Simulation summary

Ga3AlP2As2 in Pm, Si substituting for Ga (site 3 of 3), 16.7% Si | r2SCAN | lattice constant a: 5.489 Å | lattice constant b: 3.977 Å | lattice constant c: 7.806 Å | mean distance from the doped site to its 4 nearest neighbours: 2.309 Å | change in volume per atom: -0.963 %
hexagonal sodium beryllium phosphide NaBeP in P6̄m2, No. 187 | HSE06 | lattice constant a: 3.656 Å | lattice constant c: 4.484 Å | density: 2.015 g/cm³ | mean distance to the nearest neighbour: 2.433 Å | shortest distance between two atoms: 2.111 Å
CdHg2STe2 in Cm, Li substituting for Cd, 1 in 6 | r2SCAN | lattice constant a: 7.719 Å | lattice constant b: 13.33 Å | lattice constant c: 7.337 Å | mean distance from the doped site to its 4 nearest neighbours: 2.624 Å | change in volume per atom: -1.257 %
monoclinic Br₂ClCs₄H in P2/m, No. 10, Te replacing Cl, 1 in 4 | r2SCAN | lattice constant a: 8.754 Å | lattice constant b: 5.046 Å | lattice constant c: 8.678 Å | mean distance from the doped site to its 6 nearest neighbours: 3.731 Å | change in volume per atom: 3.115 %
orthorhombic indium gallium antimonide InGa₇Sb₈ in Pmm2, No. 25 | r2SCAN | lattice constant a: 4.376 Å | lattice constant b: 8.759 Å | lattice constant c: 12.35 Å
rhombohedral Al₃AsIn₅P₇ in R3m, No. 160 | r2SCAN | lattice constant a: 4.076 Å | lattice constant c: 80.16 Å
triclinic MgMoO₆Sr₂, Se replacing O (site 1 of 3), 1 in 18 | PBEsol | lattice constant a: 5.675 Å | lattice constant b: 5.779 Å | lattice constant c: 5.567 Å | mean distance from the doped site to its 2 nearest neighbours: 2.461 Å | change in volume per atom: 7.121 %
orthorhombic barium calcium germanide BaCa₃Ge₂ in Pmc2₁, No. 26 | HSE06 | lattice constant a: 4.982 Å | lattice constant b: 9.160 Å | lattice constant c: 8.196 Å | density: 3.577 g/cm³ | mean distance to the nearest neighbour: 3.103 Å | shortest distance between two atoms: 2.993 Å
Hf2ZrSiC4 in P3m1 | r2SCAN | lattice constant a: 3.506 Å | lattice constant c: 10.98 Å
orthorhombic Al₆As₃GaP₄ in Imm2, No. 44, Si replacing P (site 2 of 2), 1 in 8 | r2SCAN | lattice constant a: 3.952 Å | lattice constant b: 27.72 Å | lattice constant c: 5.550 Å | mean distance from the doped site to its 4 nearest neighbours: 2.431 Å | change in volume per atom: 1.015 %
tetragonal intermetallic Pt₅Zn in P4/mmm, No. 123, Ni replacing Pt (site 2 of 3), 1 in 20 | r2SCAN | lattice constant a: 2.756 Å | lattice constant c: 11.65 Å | mean distance from the doped site to its 12 nearest neighbours: 2.715 Å | change in volume per atom: -1.157 %
triclinic Ga₈S₂Se₅Te in P1, No. 1 | r²SCAN+D3(BJ) | lattice constant a: 3.757 Å | lattice constant b: 6.483 Å | lattice constant c: 16.64 Å